DFT results

| Crystal | Space group | Case | Theory | Remark | Result |
|---|---|---|---|---|---|
| wurtzite Ga0.75Sc0.25N with Y on 16.7% of the cation sites | - | stress-free, one quasi-random Ga28Sc12Y8N48 cell, lowest unconstrained path found for polarization reversal in 48 formula units | LDA | not checked against measurements | activation barrier for ferroelectric switching 58.4 meV per formula unit |
| gaseous TaO(OH) | - | name: hydroxooxotantalum | ωB97M-V//ωB97X-D3(BJ) | spin-contaminated | E_el(S = 1) − E_el(S = 0) 0.39 eV |
| β-Si3N4 | P63/m | Sb on Si's site, charge +1, atom: Si with 4 N at 1.71 to 1.75 Å, 3.0 Å from the defect | r²SCAN | - | ground-state q_Bader(Si) 3.09 e; shift in the QTAIM atomic charge of Si from its value in the defect-free crystal 0.01 e |
| Cu₂O(100) with 5.6×10¹⁴ cm⁻² bridging OH (copper native oxide model) | - | reaction [C4H9S]* + HfCl4 → Cl* + [C4H9S]HfCl3 at a full inhibitor layer of butanethiol (bound by BuSH + OH* → C4H9S* + H2O; 5.6 per nm²), 1.43 nm² surface unit cell, gas-phase pressure of 10 Pa | transition-state theory on r2SCAN+rVV10 | not checked against measurements; from a constrained structure, not a true saddle; the final products' energy is unknown; with estimated vibrations | base-10 logarithm of the per-site net rate in s⁻¹ at 150 °C, assuming no competing reactions -38.6; base-10 logarithm of the per-site net rate in s⁻¹ at 250 °C, assuming no competing reactions -31.2; base-10 logarithm of the per-site net rate in s⁻¹ at 350 °C, assuming no competing reactions -26.2 |
| rutile TiO₂ with 2 Ti replaced by Al and 1 oxygen vacancy in a supercell of 16 formula units | - | most stable candidate in the search, -2% biaxially strained (001) layer with monoclinic Cm symmetry | GGA-PBEsol | not checked against measurements; the rutile cell can't hold a distortion that may lower it | lowest zone-center optical phonon frequency of the 47-atom cell without LO-TO splitting 25 1/cm; maximum optical phonon frequency at Γ (47-atom cell, LO–TO splitting neglected) 900 1/cm |
| structurally rearranged OH-functionalized amorphous Al₂O₃ surface following OH-to-F ligand exchange at 0.9 nm⁻² | - | cell area 1.11 nm² | r2SCAN+rVV10 | one patch of a glass that a learned potential made | broken back-bond count per simulation cell 0.0 |
| free pair of neutral nickel and yttrium atoms | - | lowest-energy electronic state found | scalar-relativistic r2SCAN | - | ε_HOMO(R = 0.25 Å) -4.31 eV; ε_HOMO(R = 0.3 Å) -3.92 eV; ε_HOMO(R = 0.35 Å) -4.74 eV; ε_HOMO(R = 0.4 Å) -6.04 eV; ε_HOMO(R = 0.45 Å) -4.74 eV; ε_HOMO(R = 0.5 Å) -3.24 eV |
| rutile TiO2 with 1 Hf for Ti in 8 formula units | - | (001) film at -2% biaxial strain, space group C2/m, the ideal rutile cell's axes a ≤ b, single domain at 0 K and fixed strain | LDA | the same calculation in r2SCAN+rVV10 missed its lab check; undoped rutile TiO2 comes out much too soft | through-thickness large-signal dielectric constant κ for a ±1 MV/cm field swing 190; change in out-of-plane polarization from 0 to 1 MV/cm 16.77 μC cm⁻²; ESD (1 MV/cm, field normal to film) 7.57 J/cm³ |
| amorphous Ga-Zn-O with Ga:Zn = 1:5 | - | O atom (bonded to 1 Ga and 3 Zn; 2.85 Å from the defect) at interstitial H (charge +1; as a hydroxyl; nearest metals Zn at 2.4 Å, Zn at 2.4 Å, Zn at 2.6 Å, Zn at 2.8 Å and Zn at 2.8 Å) | LAK on r2SCAN geometries | such values missed their lab check; a learned potential made the glass; includes a lasting rearrangement of the glass | ¹⁷O quadrupolar coupling constant C_Q -2.16 MHz |
| dissociative electron attachment to gas-phase SiH₃F yielding F⁻ and SiH₃ | - | - | r2SCAN-D4//ωB97X-D3(BJ) | not checked against measurements | thermodynamic energy threshold E_thr at 0 K 2.96 eV |
| the aqueous equilibrium [Mn(NH3)2(H2O)4]²⁺ ⇌ [Mn(NH3)2(OH)(H2O)3]⁺ + H⁺ | - | - | PBE0-D3(BJ)/SMD//B3LYP-D4 with 12 explicit outer waters | the same calculation in ωB97M-V/SMD missed its lab check; the method's mean absolute error on like measurements is 2.2 log units | −log K_a at 25 °C 6.3 |
| amorphous In-Zn-O with In:Zn = 1:2 | - | interstitial H (charge 0; as H on metal; nearest metals Zn at 1.7 Å, In at 2.4 Å, Zn at 2.8 Å, In at 2.9 Å and Zn at 3.1 Å) | HSE06 on r2SCAN geometries | not checked against measurements; a learned potential made the glass; the structure isn't a minimum in HSE06; this form is never the stable one in HSE06 | square root of the second central moment of the full EPR spectrum due to In, Ga and H hyperfine interactions 20.8 mT; standard deviation of the full EPR spectrum due to In, Ga and H hyperfine splittings excluding the largest-contributing nucleus 14.3 mT; effective fraction of the ~160-atom cell over which the spin is delocalised (participation ratio) 0.038 |
| gas-phase reaction SiH2F2 → SiHF + HF | - | - | ωB97M(2)//PBE0-D3(BJ) | the same calculation in ωB97M-V missed its lab check on main-group barriers | enthalpy of activation at 298 K for a single step 374.9 kJ mol⁻¹ |
| elementary step Ir(cyclo[CCHCHCHCH])(CH₂CHCHCH₂)(ads) → Ir(CH₂CHCHCH₂)(ads) + cyclo[CCHCHCHCH](ads) on the Ir(211) surface | - | - | RPBE//rev-vdW-DF2 | - | E_a from the adsorbed reactant 1.21 eV |
| Zn at the (20-21)[1-210] symmetric tilt grain boundary in hcp Ru | - | one solute atom per 0.72 nm² | GGA-PBEsol | only its sign in r2SCAN was checked against measurements | solute-induced change in the work of separation per solute atom in the Rice-Wang model, solute staying where cleavage leaves it (negative = embrittling) -0.84 eV |
| free pair of neutral calcium and indium atoms | - | most stable electronic state found, E = 0 for the dissociated atoms | scalar-relativistic r2SCAN | not checked against measurements | V(r = 0.6 Å) 998.4 eV; V(r = 0.7 Å) 580.3 eV; V(r = 0.8 Å) 352.3 eV; V(r = 0.9 Å) 225.3 eV; V(r = 1 Å) 149.9 eV; V(r = 1.1 Å) 102.1 eV |
| free pair of neutral iron and niobium atoms | - | most stable electronic state found, E = 0 for the dissociated atoms | scalar-relativistic PBE0 | not checked against measurements | V(r = 0.25 Å) 10824.0 eV; V(r = 0.3 Å) 7071.4 eV; V(r = 0.35 Å) 4708.8 eV; V(r = 0.4 Å) 3279.0 eV; V(r = 0.45 Å) 2347.5 eV; V(r = 0.5 Å) 1712.4 eV |
| bond-breaking step that turns adsorbed SiI₂ into adsorbed SiI plus iodine adatom on Co/Si-terminated CoSi(100) | - | - | harmonic transition-state theory on r2SCAN+rVV10//rev-vdW-DF2 | the same calculation in rev-vdW-DF2 missed its lab check on barriers; the slab's lower magnetic state isn't used | log10 of the rate constant of the forward reaction in s⁻¹ at 200 °C 9.7; log10 of the rate constant of the forward reaction in s⁻¹ at 300 °C 10.2; log10 of the rate constant of the forward reaction in s⁻¹ at 400 °C 10.5; log10 of the reverse reaction rate per site in s⁻¹ at unit coverages and 300 °C 10.5; log10 of the reactive uptake coefficient per gas-surface collision at T = 300 °C 0.0 |
| rutile GeO₂ | - | substitutional Y on the Ge site, -1 charge state, excluding phonon scattering by free carriers, isotropic average | PBEsol (partly with r2SCAN force constants) + T-matrix and Boltzmann transport | the same calculation in r2SCAN missed its lab check on dopants that give free carriers; the defect's scattering is probably a little low; rough, as an atom is too loosely held to be harmonic | lattice thermal conductivity κ_L (300 K, 1e17 defects/cm³) 44.9 W m⁻¹ K⁻¹; lattice thermal conductivity at 300 K for a defect concentration of 1 × 10¹⁸ cm⁻³ 44.8 W m⁻¹ K⁻¹; k_L (300 K, defect conc. 1e19 cm⁻³) 43.3 W m⁻¹ K⁻¹; lattice thermal conductivity κ_L (300 K, 1e20 defects/cm³) 34.8 W m⁻¹ K⁻¹; phonon heat conductivity for 1 × 10²¹ defects per cubic centimeter at 300 K 16.9 W m⁻¹ K⁻¹ |
| amorphous Ga2O3 | - | H atom (neighbours Ga at 1.57 Å (which has 3 O), Ga at 1.85 Å (4 O); nearest O at 2.31 and 2.39 Å) at interstitial H (charge -1; as H on metal; nearest metals Ga at 1.6 Å, Ga at 1.9 Å, Ga at 2.8 Å, Ga at 2.9 Å and Ga at 2.9 Å) | r²SCAN | such values missed their lab check, which had only other elements; a learned potential made the glass; usually not the lowest form at this charge | ²H NMR quadrupolar coupling parameter C_Q 0.088 MHz; EFG asymmetry parameter η 0.13 |
| RuAl(110) with 6.0 Cl per nm² on the terrace | - | etch step *AlCl2 + *Cl → AlCl3(g) (the Al is an adatom, and takes Cl from the terrace), cell area 1.00 nm² | r2SCAN+rVV10 | its electronic state is in doubt; r2SCAN+rVV10's magnetism here may be an artefact | net Bader charge on the reacting Al atom at the saddle point 2.26 e; net Bader charge on the reacting Cl atom at the saddle point -0.80 e |
| amorphous InGaZnO₄ | - | In atom (with a share of the trapped electrons; neighbours O at 2.14, 2.19 and 2.25 Å; nearest metal In at 2.97 Å; 1.51 Å from the defect) at an O vacancy (charge 0; the missing O was bonded to 3 In and 1 Ga; nearest metals In at 1.5 Å, In at 2.1 Å, Ga at 2.5 Å, In at 2.8 Å and Ga at 3.5 Å) | LAK ΔSCF on r2SCAN geometries | not checked against measurements; a learned potential made the glass | ΔBE(In 3d) relative to the In mean in the defect-free film -0.50 eV |
| periodic bulk crystal of LiF | Fm-3m | etch reaction LiF(s) + C2H6(g) → Li(C2H5)(g) + HF(g) | rev-vdW-DF2//r2SCAN+rVV10 | only r2SCAN+rVV10 has a lab check's verdict | overall energy of reaction per atom etched 5.53 eV |
| initially clean asymmetric-dimer Si(100)-p(2×2) with H added to a coverage of 10.2 × 10¹⁴ atoms/cm² | - | recoil ejection of SiH2 from the surface, 1.18 nm² cell, 0 K, initial velocity along the outward normal given to the whole SiH₂ unit, which is anchored by 2 Si-Si bonds and whose Si sits 1.27 Å below the top atom | r2SCAN+rVV10 on r2SCAN geometries | the same calculation in r2SCAN missed its lab check on differences between elements' cohesive energies | neutral SiH₂ removal energy at frozen geometry 5.30 eV |